Calculated properties

Within PBEsol+DMFT at 600 K with a fixed double counting, paramagnetic, HfNb2C2 in R-3m, No. 166 (double counting: fixed, bands: pbesol, kelvin: 600) is found to have a DMFT gap in the paramagnetic phase of 0.0 eV, a DMFT mass enhancement 1/Z of 1.06, a Sommerfeld coefficient γ per formula unit from DMFT of 3.4 mJ/(mol K²), a max. long-lived local moment mz (DMFT, PM phase) of 0.05 μB and a largest equal-time local moment ⟨m_z²⟩^(1/2) from dynamical mean-field theory (DMFT) of 1.67 μB.

Within r2SCAN+rVV10, β-lead(II) oxide in Pbcm, No. 57 is found to have a compression modulus of 29 GPa. Experimentally, it has a bulk modulus of 22.7 GPa (massicot, single crystal, isothermal, single-crystal XRD compression).